Crystal & Case & Functional & Remark & Result \\
\hline
TiN (100), bare & Mo(C6H6)2 adsorbed on a full inhibitor layer of acetic acid (bound by AcOH → C2H3O2* + ½ H2; 5.6 per nm²), surface cell area 1.78 nm², p = 10 Pa & transition-state theory on rev-vdW-DF2//r2SCAN+rVV10 & not checked against measurements; a structure isn't fully relaxed; with estimated vibrations & log10 of the equilibrium fractional coverage by the intact molecule, ignoring reactions (250 °C) -9.2 \\
bare Cu(111) surface & bis(cyclopentadienyl)ruthenium adsorbed on a full inhibitor layer of butylphosphonic acid (bound by BuPO3H2 → PC4H10O3* + ½ H2; 5.4 per nm²), surface cell area 1.48 nm², p = 10 Pa & transition-state theory on rev-vdW-DF2//r2SCAN+rVV10 & not checked against measurements; with estimated vibrations & log10 of the equilibrium fractional coverage by the intact molecule, ignoring reactions (250 °C) -9.4 \\
a-Al$_2$O$_3$ with an OH site density of 7.2 sites/nm² & chlorotrimethylsilane adsorbed, surface cell area 1.11 nm², p = 10 Pa & transition-state theory on rev-vdW-DF2//r2SCAN+rVV10 & not checked against measurements; one patch of a glass that a learned potential made; the slab has a lower form & log10 of the equilibrium fractional coverage by the intact molecule, ignoring reactions (250 °C) -6.8 \\
Si(100)-2×1:H, with a single H on every dimer atom & tricarbonyl(cycloheptatriene)molybdenum adsorbed, surface cell area 1.18 nm², p = 10 Pa & transition-state theory on optB88-vdW//r2SCAN+rVV10 & not checked against measurements & log10 of the equilibrium fractional coverage by the intact molecule, ignoring reactions (250 °C) -7.8 \\
hydroxylated m-ZrO$_2$(-111), bridging OH coverage 4.5 nm⁻² & MoO2Cl2 adsorbed on a full inhibitor layer of bis(dimethylamino)dimethylsilane (bound by SiMe2(NMe2)2 + H* → SiC4H12N* + C2H7N; 2.3 per nm²), less one molecule per cell,, surface cell area 1.33 nm², p = 10 Pa & transition-state theory on r2SCAN+rVV10 & not checked against measurements; with estimated vibrations & log10 of the equilibrium fractional coverage by the intact molecule, ignoring reactions (400 °C) 0.0 \\
amorphous WO3 with 4.1 OH per nm² (a model of tungsten's native oxide), carrying the product of O-H* + Ru(EtCp)2 → O-Ru(EtCp)* + EtCpH & H2 adsorbed, surface cell area 1.46 nm², p = 10 Pa & transition-state theory on optB88-vdW//r2SCAN+rVV10 & not checked against measurements; one patch of a glass that a learned potential made & log10 of the equilibrium fractional coverage by the intact molecule, ignoring reactions (250 °C) -7.8 \\
bare Ru(0001) & isopropoxodimethylaluminium adsorbed on a full inhibitor layer of acetylacetone (enol) (bound by Hacac → C5H7O2* + ½ H2; 2.5 per nm²), 1.57 nm² cell, gas at 10 Pa & transition-state theory on r2SCAN+rVV10 & not checked against measurements; with estimated vibrations & log10 of the equilibrium fractional coverage by the intact molecule, ignoring reactions (250 °C) -0.5 \\
bare W(110) surface & HfCl4 adsorbed on a full inhibitor layer of 1,2-ethanedithiol (bound by ethanedithiol → C2H4* + 2 S* + H2; 2.0 per nm²), less one molecule per cell,, surface cell area 1.48 nm², p = 10 Pa & transition-state theory on rev-vdW-DF2//r2SCAN+rVV10 & not checked against measurements; with estimated vibrations & log10 of the equilibrium fractional coverage by the intact molecule, ignoring reactions (250 °C) 0.0 \\
Cu$_2$O(100) surface bearing 5.6 bridging OH groups per nm², representing the native oxide of copper & trichloro(cyclopentadienyl)hafnium adsorbed, surface cell area 1.43 nm², p = 10 Pa & transition-state theory on optB88-vdW//r2SCAN+rVV10 & not checked against measurements; includes a rearrangement of the surface & log10 of the equilibrium fractional coverage by the intact molecule, ignoring reactions (250 °C) -3.2 \\
a-SiO$_2$ with an OH site density of 4.1 sites/nm² & SiH4 adsorbed, surface cell area 1.45 nm², p = 10 Pa & transition-state theory on r2SCAN+rVV10 & not checked against measurements; one patch of a glass that a learned potential made; the slab has a lower form & log10 of the equilibrium fractional coverage by the intact molecule, ignoring reactions (250 °C) -7.4 \\
disordered RuO2 layer on Ru(0001), with 3.8 OH per nm² (a model of ruthenium's native oxide) & HfCl4 adsorbed on a full inhibitor layer of acetic acid (bound by AcOH + OH* → C2H3O2* + H2O; 3.8 per nm²), 1.57 nm² cell, gas at 10 Pa & transition-state theory on optB88-vdW//r2SCAN+rVV10 & not checked against measurements; its electronic state is in doubt; one patch of a glass that a learned potential made; with estimated vibrations & log10 of the equilibrium fractional coverage by the intact molecule, ignoring reactions (250 °C) 0.0 \\
amorphous MoO3 with 4.1 OH per nm² (a model of molybdenum's native oxide) & HfCl4 adsorbed on a full inhibitor layer of butylphosphonic acid (bound by BuPO3H2 + OH* → PC4H10O3* + H2O; 3.4 per nm²), 1.46 nm² cell, gas at 10 Pa & transition-state theory on ωB97M-V//r2SCAN+rVV10 & not checked against measurements; a structure isn't fully relaxed; one patch of a glass that a learned potential made; with estimated vibrations & log10 of the equilibrium fractional coverage by the intact molecule, ignoring reactions (250 °C) 0.0 \\
a-HfO$_2$ with an OH site density of 6.7 sites/nm² & tetrakis(tert-butoxo)hafnium adsorbed on a full inhibitor layer of bis(dimethylamino)dimethylsilane (bound by SiMe2(NMe2)2 + H* → SiC4H12N* + C2H7N; 1.7 per nm²), surface cell area 1.19 nm², p = 10 Pa & transition-state theory on optB88-vdW//r2SCAN+rVV10 & not checked against measurements; crowded by its periodic images; one patch of a glass that a learned potential made; with estimated vibrations & log10 of the equilibrium fractional coverage by the intact molecule, ignoring reactions (250 °C) -2.9 \\
amorphous Si3N4 with 4.3 NH2 and 4.3 NH per nm², carrying the product of N-H* + Ru(EtCp)2 → N-Ru(EtCp)* + EtCpH & H2 adsorbed, surface cell area 1.16 nm², p = 10 Pa & transition-state theory on r2SCAN+rVV10 & not checked against measurements; one patch of a glass that a learned potential made; the precursor's own reaction is doubtful; the slab has a lower form & log10 of the equilibrium fractional coverage by the intact molecule, ignoring reactions (250 °C) -7.4 \\
dimerized (100) face of Si$_{0.5}$Ge$_{0.5}$ (2×1 reconstruction, every dimer atom singly H-terminated) & AsH3 adsorbed, surface cell area 1.22 nm², p = 10 Pa & transition-state theory on ωB97M-V//r2SCAN+rVV10 & not checked against measurements; one random arrangement of the alloy & log10 of the equilibrium fractional coverage by the intact molecule, ignoring reactions (250 °C) -8.1 \\
bare Mo(110) & Mo(CO)6 adsorbed, 1.12 nm² cell, gas at 10 Pa & transition-state theory on rev-vdW-DF2//r2SCAN+rVV10 & this method missed its lab check on desorption; the adsorbed molecule has a nearly broken bond & log10 of the equilibrium fractional coverage by the intact molecule, ignoring reactions (250 °C) 0.0 \\